Crystal; Space group; Case; Functional; Remark; Activation barrier Ea for H₂(ads) dissociation calculated with the RPBE functional [eV]; RPBE transition-state energy for H₂ dissociation [eV]; Dissociative chemisorption energy of H₂ with fragments on neighbouring sites at the RPBE level [eV]
AsRh₄Zn₃; P4/mmm; (100)-oriented surface; RPBE; on the Rh2ZnAs side of (100), next to Rh; 0.08; -0.16; -0.32